Computed values

Task: estimate the r²SCAN result for CsGaH4 (space group Pnma).
Answer: Bader charge of H -0.48 e

Q: What does r²SCAN give for KTcAgH9 (space group Amm2)?
A: The Bader charge of H is -0.25 e.

Q: What does r²SCAN give for Na2AuH6 (space group Fm-3m)?
A: The Bader charge of H is -0.28 e.

Task: estimate the r²SCAN result for Cs₂RhPdH₆ (space group Fm3̄m, #225).
Answer: Bader charge of H -0.32 e

Q: What does r²SCAN give for Mg₂Rh₅H₁₃ (space group P4/mmm, #123)?
A: The Bader charge of H is -0.21 e.

Q: What does r²SCAN give for Rb₂KAgH₅ (space group I4/mcm, #140)?
A: The Bader charge of H is -0.48 e.

Q: What does r²SCAN give for Na2Pd3H8 (space group Cmmm)?
A: The Bader charge of H is -0.23 e.